Computed values

We ran DFT (LDA) on monoclinic ordered TaSe₀.₂₅S₂.₇₅ [Pm] and found that its density of states within about 0.4 eV of the Fermi level is 0.180 states/eV per atom. We ran DFT-HSE06 on monoclinic InGaLu₂O₆ [C2/m] and found that its calculated band gap is 4.57 eV. We ran Stillinger-Weber (force field) on Zn6Hg2S6TeSe [Imm2] and found that its shear modulus (Hill average) is 27.77 GPa, its Young's modulus (Hill average) is 74.26 GPa, its highest zone-centre vibration of the computed cell is 434.4 cm⁻¹, its energy of mixing from Zn3HgS3Se and Zn3HgS3Te in the Amm2 structure is 3.380 meV/atom, its Poisson's ratio (Hill average) is 0.337 and its longitudinal speed of sound in a polycrystal is 4.541 km/s. We ran HISS on substitutional rhodium in alpha-Bi (site fraction 1/32) (remark: doubtful) and found that its density of states within about 0.4 eV of the Fermi level is 0.172 states/eV per atom. When tetragonal BaPt₂Zn₄ [P4₂/mnm] is calculated with DFT-PBEsol, the density of states within about 0.4 eV of the Fermi level is 0.293 states/eV per atom, the shear modulus (Hill average) is 31.21 GPa, the Young's modulus (Hill average) is 84.59 GPa, the elastic constant C11 is 118.5 GPa, the elastic constant C12 is 77.54 GPa and the elastic constant C13 is 86.58 GPa. We ran DFT-r2SCAN on a neutral arsenic-on-sulfur antisite defect (site 1 of 2) in monoclinic Sc₈As₄S₃ [C2/m] (30 atoms per supercell) and found that its mean outward shift of the defect site's first shell of neighbours is 0.015 Å and its largest shift of a host atom is 0.025 Å. When a neutral W-on-Ta antisite in TaNb2WSe8 [Pmm2] (48-atom cell) is calculated with rVV10, the density of states within about 0.4 eV of the Fermi level is 0.562 states/eV per atom. When a (1 1 0)-oriented tetragonal VPtGa surface [I4mm] (9.8-Å-thick slab) is calculated with DFT-r2SCAN, the mean distance to the nearest neighbour is 2.558 Å, the distance between the film's outermost nuclei is 8.445 Å and the shortest distance between two atoms is 2.501 Å.